First-principles data

the second transition state in the aqueous cleavage of the Si-O bond of SiH(SiH3)2-OH (a cluster model of silicon) by OH⁻, 3 further explicit waters, etchant at 1 mol/L, associative path; at this point: Si-O breaks and H transfer by ωB97M-V/SMD//B3LYP-D4 -> WBI of the Si–O bond to the leaving group 0.13, central Si atomic charge (IAO) 0.71 e, IAO charge on the leaving O -0.92 e
intermediate in the aqueous cleavage of the Si-O bond of Si(OSiH3)(CH3)2-OSiH3 (a cluster model of a low-k organosilicate) by F⁻, 3 further explicit waters, etchant at 1 mol/L, associative path; at this point: adduct by ωB97M-V/SMD//B3LYP-D4 -> WBI of the Si–O bond to the leaving group 0.54, central Si atomic charge (IAO) 1.68 e, IAO charge on the leaving O -1.05 e, WBI(Si–F, new bond) 0.33
second transition state in the aqueous cleavage of the Si-O bond of Si(CH3)2(OH)-OH (a cluster model of a low-k organosilicate) by acid hydrolysis with H3O⁺, 3 further explicit waters, etchant at 1 mol/L, associative path; at this point: Si-O breaks and H transfer by ωB97M-V/SMD//B3LYP-D4 -> WBI of the Si–O bond to the leaving group 0.18, central Si atomic charge (IAO) 1.69 e, IAO charge on the leaving O -0.75 e
second transition state in the aqueous cleavage of the Si-O bond of Si(OH)3-OC(O)CH3 (a cluster model of deposited SiO2) by HF2⁻, 3 further explicit waters, etchant at 1 mol/L, associative path; at this point: Si-O breaks and H transfer by ωB97M-V/SMD//B3LYP-D4 -> WBI of the Si–O bond to the leaving group 0.22, central Si atomic charge (IAO) 1.94 e, IAO charge on the leaving O -0.67 e
second transition state in the aqueous cleavage of the Si-O bond of Si(CH3)2-O in the ring Si(CH3)2O(SiH2O) (a cluster model of a low-k organosilicate) by HF, 3 further explicit waters, etchant at 1 mol/L, associative path; at this point: Si-O breaks by ωB97M-V/SMD//B3LYP-D4 (remark: a structure keeps a stray imaginary mode) -> WBI of the Si–O bond to the leaving group 0.26, central Si atomic charge (IAO) 1.71 e, IAO charge on the leaving O -1.14 e
first intermediate in the aqueous cleavage of the Si-O bond of SiF3-OSi(OH)3 (a cluster model of SiO2) by water (helped by acetic acid), 3 further explicit waters, etchant at 1 mol/L, associative path; at this point: adduct by ωB97M-V/SMD//B3LYP-D4 -> WBI of the Si–O bond to the leaving group 0.70, central Si atomic charge (IAO) 2.05 e, IAO charge on the leaving O -1.03 e
first transition state in the aqueous cleavage of the Si-O bond of SiH(CH3)2-OSiH3 (a cluster model of a silylated oxide or low-k film) by HF, 3 further explicit waters, etchant at 1 mol/L, associative path; at this point: Si-F forms and 2 H transfers by ωB97M-V/SMD//B3LYP-D4 -> WBI of the Si–O bond to the leaving group 0.50, central Si atomic charge (IAO) 1.38 e, IAO charge on the leaving O -1.02 e, Wiberg bond order (WBO) of the forming silicon–fluorine bond 0.29
second intermediate in the aqueous cleavage of the Si-O bond of Si(OH)3-OC(O)CH3 (a cluster model of deposited SiO2) by HF, 3 further explicit waters, etchant at 1 mol/L, associative path; at this point: adduct by ωB97M-V/SMD//B3LYP-D4 -> WBI of the Si–O bond to the leaving group 0.44, central Si atomic charge (IAO) 1.94 e, IAO charge on the leaving O -0.66 e, WBI(Si–F, new bond) 0.52
first transition state in the aqueous cleavage of the Si-O bond of Si(OSiH3)3-OH (a cluster model of SiO2) by water (helped by F⁻), 3 further explicit waters, etchant at 1 mol/L, associative path; at this point: Si-O forms and 2 H transfers by ωB97M-V/SMD//B3LYP-D4 -> WBI of the Si–O bond to the leaving group 0.69, central Si atomic charge (IAO) 1.85 e, IAO charge on the leaving O -0.90 e, Wiberg bond order (WBO) of the forming silicon–oxygen bond 0.46
first transition state in the aqueous cleavage of the Si-O bond of Si(OH)2-O in the ring Si(OH)2O(SiH2O) (a cluster model of strained SiO2) by HF with HCl, 3 further explicit waters, etchant at 1 mol/L, its parts already together, associative path; at this point: Si-F forms by ωB97M-V/SMD//B3LYP-D4 -> WBI of the Si–O bond to the leaving group 0.65, central Si atomic charge (IAO) 1.92 e, IAO charge on the leaving O -1.05 e, Wiberg bond order (WBO) of the forming silicon–fluorine bond 0.11
the intermediate in the aqueous cleavage of the Si-O bond of Si(OH)3-OH by F⁻, 4 further explicit waters, etchant at 1 mol/L, associative path; at this point: adduct by ωB97M-V/SMD//B3LYP-D4 -> WBI of the Si–O bond to the leaving group 0.70, central Si atomic charge (IAO) 1.90 e, IAO charge on the leaving O -0.93 e, WBI(Si–F, new bond) 0.45
the second intermediate in the aqueous cleavage of the Si-O bond of Si(OH)2F-OSi(OH)3 (a cluster model of SiO2) by water, 6 further explicit waters, in pure water, associative path; at this point: adduct by ωB97M-V/SMD//B3LYP-D4 -> WBI of the Si–O bond to the leaving group 0.56, central Si atomic charge (IAO) 1.92 e, IAO charge on the leaving O -1.05 e
the first intermediate in the aqueous cleavage of the Si-O bond of Si(CH3)2(OH)-OH (a cluster model of a low-k organosilicate) by water, 3 further explicit waters, in pure water, associative path; at this point: adduct by ωB97M-V/SMD//B3LYP-D4 -> WBI of the Si–O bond to the leaving group 0.50, central Si atomic charge (IAO) 1.69 e, IAO charge on the leaving O -0.69 e
the third intermediate in the aqueous cleavage of the Si-O bond of SiF3-OTi(OH)3 (a cluster model of a silicate of Ti) by HF, 3 further explicit waters, etchant at 1 mol/L, associative path; at this point: adduct by ωB97M-V/SMD//B3LYP-D4 -> WBI of the Si–O bond to the leaving group 0.47, central Si atomic charge (IAO) 1.99 e, IAO charge on the leaving O -0.80 e
the second transition state in the aqueous cleavage of the Si-O bond of Si(OH)F2-OSiH3 (a cluster model of SiO2) by water, no further explicit waters, etchant at 1 mol/L, associative path; at this point: Si-O breaks and H transfer by ωB97M-V/SMD//B3LYP-D4 -> WBI of the Si–O bond to the leaving group 0.42, central Si atomic charge (IAO) 2.01 e, IAO charge on the leaving O -0.96 e